DFT results

crystal & space group & functional & result \\
\hline
lithium manganese silicate & No. 31 & HSE06 & band gap by HSE06 4.92 eV \\
YSCl & No. 59 & G0W0 with spin-orbit coupling & calculated band gap 4.75 eV \\